Computed values

Compound; Space group; Case; Theory; Remark; Result
reaction Ru(cyclo[C(C(CH3)2)CHCHC(CH3)CHCH])(chd)* → Ru(chd)* + cyclo[C(C(CH3)2)CHCHC(CH3)CHCH]* on Ru(10-11); -; chd: 1,3-cyclohexadiene; optB88-vdW//rev-vdW-DF2; "the same calculation in rev-vdW-DF2 missed its lab check; an adsorbate's ring lies on the surface, and has nearly left its metal; the saddle has no imaginary mode on a rigid slab; the barrier may be too low, as DFT didn't follow the whole path"; forward activation barrier from the adsorbed reactant 0.63 eV
gas-phase reaction ZrCl3(OSiH3) → ZrCl2(OSiH3) + Cl; -; -; a collision-limit estimate on ωB97M-V//PBE0-D3(BJ); not checked against measurements; "upper-limit estimate of log10(k∞ / s⁻¹) at T = 200 °C -35.8; upper-limit estimate of log10(k∞ / s⁻¹) at T = 300 °C -26.5; upper-limit estimate of log10(k∞ / s⁻¹) at T = 400 °C -20.0"
wurtzite beryllium oxide; P63mc; Li-F pair (Li_Be–F_O), charge 0, atom: O with 3 Be at 1.58 to 1.59 Å and 1 Li at 1.79 Å, 1.8 Å from the defect; r2SCAN meta-GGA; -; "O Bader charge q (ground state) -1.69 e; change in O Bader charge relative to the perfect crystal 0.03 e"
amorphous gallium-zinc oxide (5:1 Ga:Zn); -; Ga atom (bonded to 4 O at 1.82 to 1.90 Å), undefected host, quenched structure no. 8; r2SCAN with semicore states; "such values missed their lab check; a learned potential made the glass"; ⁷¹Ga NMR quadrupolar coupling parameter C_Q 9.7 MHz
Bi atom occupying an Ir site in amorphous Ir45Ta55; -; avg. over sites; r2SCAN meta-GGA; a learned potential made the glass; "net atomic charge of Bi from Bader analysis -0.12 e; VB(Bi) 20.0 Å3; atomic magnetic moment of Bi 0 μ_B; shortest Bi–X distance (X = any atom) 2.67 Å"
4H-SiC; P63mc; O on C's site next to a vacancy of C, on the hexagonal site of C and the quasi-cubic site of C, net spin 0 μB at charge +2 and 1 μB at charge +1; HSE06 hybrid DFT; -; "total mass-weighted distortion ΔQ (+2/+1) 1.58 amu^½ Å; maximum ionic displacement between the +2 and +1 charge states 0.20 Å"
InGaZnO4 in the amorphous state; -; reaction Zn-O + NH3 → Zn-NH2 + H-O of one molecule with one Zn-O bond, zinc–oxygen bond of 1.97 Å taken as representative, attacked zinc with 5 O neighbours, leaving oxygen bonded to 1 Ga, 1 Zn and 1 In at 99° and 126° to the bond; r2SCAN on r2SCAN+rVV10 geometries; "the same calculation in r2SCAN+rVV10 missed its lab check on reaction energies; a learned potential made the glass; other bonds change too; the search is unsure in glasses with a metal; the attacked bond doesn't fully break"; E(product) − E(empty glass) − E(free molecule) 1.71 eV
a-InGaZnO (In:Ga:Zn = 4:1:1); -; "O atom (bonded to 4 In; 2.60 Å from the defect) at an O vacancy holding two H (charge +2; as one H on metal and a hydroxyl; the missing O was bonded to 4 In; nearest metals In at 2.1 Å, In at 2.3 Å, In at 2.5 Å, In at 2.6 Å and Ga at 3.3 Å)"; HSE06 on r2SCAN geometries; "such values missed their lab check; a learned potential made the glass"; NQCC C_Q for ¹⁷O -3.05 MHz
Cr at the Σ3 (110) twist grain boundary in bcc Mo; -; one solute atom per 0.84 nm²; r2SCAN meta-GGA; not checked against measurements; segregation energy to the free surface, referenced to a substitutional solute in bulk Mo, most favourable site on either fracture surface (negative favours segregation) -0.36 eV
m-hafnium oxide; -; Sr-F pair (Sr_Hf–F_O), charge 0, spin 1/2, on the O site with 3 Hf at a mean 2.08 Å, about C1 symmetry, nucleus: Hf with 7 O at 2.03 to 2.27 Å, 3.91 Å from the atom with the most spin; HSE06 hybrid DFT; "this charge is never the stable one; the isotropic part lacks core polarization"; "¹⁷⁷Hf A-tensor eigenvalue of smallest magnitude 4.55 MHz; ¹⁷⁷Hf A-tensor eigenvalue of intermediate magnitude 4.65 MHz; principal component of A(¹⁷⁷Hf) with the largest absolute value 14.6 MHz"
a-InGaZnO (In:Ga:Zn = 1:2:1); -; "O atom (bonded to 1 In, 1 Ga and 1 Zn; 3.09 Å from the defect) at interstitial H (charge -1; as H on metal; nearest metals In at 1.7 Å, Ga at 2.5 Å, Ga at 3.1 Å, Ga at 3.1 Å and In at 3.2 Å)"; r2SCAN meta-GGA; "such values missed their lab check; a learned potential made the glass; usually not the lowest form at this charge"; "NQCC C_Q for ¹⁷O -4.28 MHz; asymmetry parameter of the nuclear quadrupole interaction 0.87"
SiH3CH3(ads) → SiH2CH3(ads) + H(ads) on Mo3Si(110) (Si termination, Si precoverage 8.9 nm⁻²); -; A = 1.35 nm²; harmonic transition-state theory on r2SCAN+rVV10//rev-vdW-DF2; "the same calculation in rev-vdW-DF2 missed its lab check on clean surfaces' barriers; the barrier may be too low, as DFT didn't follow the whole path"; "log10 of the rate constant of the forward reaction in s⁻¹ at 200 °C 8.9; log10 of the rate constant of the forward reaction in s⁻¹ at 300 °C 9.4; log10 of the rate constant of the forward reaction in s⁻¹ at 400 °C 9.8; log10 of the reverse reaction rate per site in s⁻¹ at unit coverages and 300 °C 0.1; log10 of the reactive sticking probability at 300 °C -2.3"